{"formula": "gas-phase ligand exchange NiH(tmeda)Cl + AlH3 → NiH2(tmeda) + AlH2Cl", "case": "tmeda: tetramethylethylenediamine", "xc": "ωB97X-D3(BJ)", "new Ni–H bond length in the first product [Å]": 1.46, "Ni–H Mayer bond order in the first product (new bond)": 0.97, "q_Hirshfeld(Ni) in product 1 [e]": -0.15, "interatomic distance R(Al-Cl) of the newly created bond in the second product [Å]": 2.10, "MBO of the newly formed Al–Cl bond in product 2": 1.18, "Hirshfeld charge on Al in the second product [e]": 0.52}
{"formula": "Cu", "sg": "Fm-3m", "case": "Ni-H pair (Ni on Cu's site and interstitial H), 108-site supercell", "xc": "r2SCAN", "Ni–H distance in the lowest-energy configuration found [Å]": 1.64}